Computed values

With r²SCAN, we obtain for a neutral vacancy on the Bi sublattice (V_Bi) in hexagonal BiC2GaSc4 [P-6m2] (pure-element reservoirs, 32-atom supercell) an E_f of 1.14 eV.

Calculations on neutral Sb on the In site (Sb_In) in orthorhombic ordered In0.25Al0.75P0.5Sb0.5 [Cmm2] (pure-element reservoirs, 32-atom supercell) with r2SCAN+rVV10 (remark: doubtful: it includes the strain energy of another functional's geometry) yield an E_f of 1.70 eV.

Calculations on a neutral vacancy on the Fe sublattice (V_Fe) in tetragonal F2Fe2OSe2Sr2 [I4/mmm] (pure-element reservoirs, 36-atom supercell) with r2SCAN+rVV10 (remark: doubtful: it includes the strain energy of another functional's geometry) yield an E_f of 0.39 eV.

Calculations on a neutral W-on-Rh antisite (next to 10 Rh and 2 W) in WRh5 [P-62m] (36-atom cell, Rh-rich) with PET-OMAD-S (machine-learned potential) yield an E_f of 0.62 eV.

With r²SCAN, we obtain for neutral Ti on the Zr site (Ti_Zr) (site 2 of 2) in a sheet of PdTe8TiZr2 (pure-element reservoirs, 36-atom supercell) an E_f of 0.70 eV.

Calculations on a neutral vacancy on the Ta sublattice (V_Ta) in monoclinic RuSi2Ta2 [C2/m] (pure-element reservoirs, 30-atom supercell) with MACE-MPA-0 (machine-learned potential) yield an E_f of 1.80 eV.

Calculations on neutral Co on the Ti site (Co_Ti) (next to 10 Al and 2 Co) in monoclinic Al8CoTi3 [P2/m] (pure-element reservoirs, 24-atom supercell) with PBEsol yield an E_f of 1.08 eV.

Calculations on neutral Ni on the Zn site (Ni_Zn) in tetragonal Ni9Ti2Zn [P4/mmm] (pure-element reservoirs, 48-atom supercell) with r²SCAN (remark: doubtful: it includes the strain energy of another functional's geometry) yield an E_f of 0.50 eV.

With BEEF-vdW, we obtain for a neutral F interstitial (F_i) in rhombohedral Cd4Hg2SSe5 [R3] (pure-element reservoirs, 24-atom supercell) (remark: doubtful: it includes the strain energy of another functional's geometry) an E_f of -1.67 eV.

With r²SCAN, we obtain for a neutral vacancy on the Te sublattice (v_Te) (site 2 of 8) in trigonal MoTe8VW2 [P3m1] (pure-element reservoirs, 36-atom supercell) (remark: doubtful: it includes the strain energy of another functional's geometry) an E_f of 0.15 eV.

With LDA, we obtain for a neutral Hf vacancy (site 1 of 4) in Hf4ZrSSe9 [P3m1] (45-atom cell, from the pure elements) (remark: doubtful: it includes the strain energy of another functional's geometry) an E_f of 7.39 eV.

Calculations on a neutral vacancy on the Ag sublattice (V_Ag) (14-fold site) in tetragonal Ag6BaP2 [P4/mmm] (pure-element reservoirs, 36-atom supercell) with MACE-MPA-0 (machine-learned potential) yield an E_f of 0.66 eV.

Calculations on a neutral C interstitial in YPt2Ge2 [P4/nmm] (30-atom cell, from the pure elements) with PET-OMat-S (machine-learned potential) (remark: doubtful) yield an E_f of 2.59 eV.

Calculations on a neutral Cd vacancy (site 5 of 5) in PbCd5S2Se4 [Cm] (36-atom cell, from the pure elements) with GAM (remark: doubtful: it includes the strain energy of another functional's geometry) yield an E_f of 2.24 eV.

With r²SCAN, we obtain for a neutral vacancy on the Ni sublattice (V_Ni) in tetragonal Ca2LaNiSr [P4/mmm] (pure-element reservoirs, 30-atom supercell) an E_f of 0.45 eV.

With GAM, we obtain for a neutral Si vacancy (next to 5 Si, 3 Ti and 2 W) in Ti3WSi8 [C222] (24-atom cell, from the pure elements) an E_f of 5.15 eV.

With HSE06, we obtain for a neutral S vacancy (site 1 of 2) in CaLa5S8 [I-4] (28-atom cell, from the pure elements) (remark: doubtful: it includes the strain energy of another functional's geometry) an E_f of 4.29 eV.

Calculations on a neutral vacancy on the Tl sublattice (V_Tl) in rhombohedral C2O6RbTl [R-3] (pure-element reservoirs, 40-atom supercell) with PBEsol yield an E_f of 5.40 eV.

With PBEsol, we obtain for neutral Ti on the Nb site (Ti_Nb) in monoclinic ordered Hf0.5Ti1.5NbC3 [C2/m] (pure-element reservoirs, 36-atom supercell) an E_f of -0.42 eV.

With HSE06, we obtain for a neutral vacancy on the In sublattice (V_In) (12-fold site) in hexagonal BaIn6Pt4 [P-6m2] (pure-element reservoirs, 33-atom supercell) (remark: doubtful: it includes the strain energy of another functional's geometry) an E_f of 1.82 eV.

With PBEsol, we obtain for neutral Cd on the Sr site (Cd_Sr) in tetragonal As2CdRb2Sr [P-4m2] (pure-element reservoirs, 24-atom supercell) an E_f of 1.45 eV.

With PBEsol, we obtain for neutral Si on the Zn site (Si_Zn) (4-fold site) in tetragonal Al4SiSr2Zn3 [P-4m2] (pure-element reservoirs, 30-atom supercell) an E_f of 0.01 eV.

With AM05, we obtain for a neutral vacancy on the Se sublattice (V_Se) (next to 3 Cd and 1 Mg) in trigonal Cd4Mg2S3Se3 [P3m1] (pure-element reservoirs, 48-atom supercell) (remark: doubtful: it includes the strain energy of another functional's geometry) an E_f of 3.14 eV.

Calculations on neutral Fe on the Co site (Fe_Co) in cubic CoFeGaTi [F-43m] (pure-element reservoirs, 32-atom supercell) with r²SCAN yield an E_f of 0.67 eV.